First-principles data

[ωB97M-V//ωB97X-D3(BJ)] encounter complex in the gas-phase protolytic reaction of Al(C2H5)3 with HCOOH yielding Al(C2H5)2(HCOO) and C2H6, singlet (remark: not checked against measurements): enthalpy relative to the separated reactants at 298 K = -82.6 kJ/mol